Simulation summary

According to DFT-r2SCAN, a Zn atom (bonded to 4 O; 3.78 Å from the defect) at an O vacancy holding one H (charge +1; as H on metal; the missing O was bonded to 2 Ga and 1 Zn; nearest metals Ga at 1.8 Å, Zn at 2.0 Å, Ga at 2.8 Å, Ga at 3.5 Å and Ga at 3.6 Å) in amorphous gallium zinc oxide with an atomic Ga:Zn ratio of 1:1 (remark: such values missed their lab check; a learned potential made the glass) has a QCC C_Q for Zn-67 of 35.6 MHz and an EFG tensor asymmetry of 0.24. According to optB88-vdW//rev-vdW-DF2, HF adsorbed on Ru/Si-terminated CsCl-type RuSi(110) precovered with 10.3 F per nm² (0.97 nm² cell) (remark: the same calculation in rev-vdW-DF2 missed its lab check on clean surfaces; the surface itself rearranges; the layer rearranges into a lower form than its reference; the layer has a lower arrangement that the search missed; the search may have missed a lower arrangement of the layer; may include a further rebuilding of the surface; the layer is metastable; it binds differently on the clean surface) has a change in adsorption energy relative to the clean surface (positive = weaker binding) of -0.39 eV.